Simulation summary

bare (100) face of TiN, reaction Co(CO)3(NO) → O* + C3CoNO3*, 1.16 nm² cell; optB88-vdW//r2SCAN+rVV10 (remark: not checked against measurements; other bonds change too); annealed-surface reaction energy, separated reactants to adsorbed products -3.04 eV
α-cristobalite SiO2(101) with 4.9 Cl per nm², reaction MoCl5 → MoCl4(Cl)* + Cl* (in which the surface's Si-Cl bond parts, with what it took from the surface in brackets), 1.63 nm² cell, gas at 10 Pa; transition-state theory on optB88-vdW//r2SCAN+rVV10 (remark: r2SCAN+rVV10 missed its lab check on sticking probabilities; the product can fall back, so it assumes a further step that takes 1 s); log10 of the net rate per site in s⁻¹ at 150 °C, ignoring competing reactions -12.0; log10 of the net rate per site in s⁻¹ at 250 °C, ignoring competing reactions -10.0; log10 of the net rate per site in s⁻¹ at 350 °C, ignoring competing reactions -9.3; log10 of the net rate per site in s⁻¹ at 450 °C, ignoring competing reactions -9.7
bare W(110), reaction Hf(MeCp)2Me2 → Hf(MeCp)Me2* + MeCp* (Hf(MeCp)2Me2 = dimethylbis(methylcyclopentadienyl)hafnium) at a full inhibitor layer of aniline (bound by aniline → C6H6N* + ½ H2; 2.7 per nm²), 1.48 nm² cell, gas at 10 Pa; transition-state theory on rev-vdW-DF2//r2SCAN+rVV10 (remark: not checked against measurements; from a constrained structure, not a true saddle; the final products' energy is unknown; the inhibitors move aside, over an unknown barrier; with estimated vibrations); log10 of the net rate per site in s⁻¹ at 150 °C, ignoring competing reactions -61.5; log10 of the net rate per site in s⁻¹ at 250 °C, ignoring competing reactions -50.4; log10 of the net rate per site in s⁻¹ at 350 °C, ignoring competing reactions -42.8
chlorinated (-111) face of monoclinic-phase HfO$_{2}$ with 2.3 singly coordinated and 6.9 bridging Cl ligands per nm², tricarbonyl(trimethylenemethane)ruthenium adsorbed, 1.31 nm² cell; r2SCAN+rVV10 (remark: includes the strain of a crowded layer); d(H_ads–Cl_surf), shortest 2.83 Å; Q$_{Bader}$(adsorbate) -0.01 e
pristine Ru(0001), reaction [C12H28NSi]* + HfCl4 → Cl* + [C12H28NSi]HfCl3* at a full inhibitor layer of (dimethylamino)dimethyl(octyl)silane (bound by SiMe2(nOct)(NMe2) → SiC12H28N* + ½ H2; 1.9 per nm²), less one molecule per cell,, 1.57 nm² cell; optB88-vdW//r2SCAN+rVV10 (remark: not checked against measurements; the reference layer relaxed to a lower form); energy change of reaction from isolated reactants to adsorbed products -0.33 eV
pristine Cu(111), reaction AlCl3 → AlCl2* + Cl* at a full inhibitor layer of aniline (bound by aniline → C6H6N* + ½ H2; 5.4 per nm²), less one molecule per cell,, 1.48 nm² cell; rev-vdW-DF2//r2SCAN+rVV10 (remark: not checked against measurements); energy change of reaction from isolated reactants to adsorbed products -0.20 eV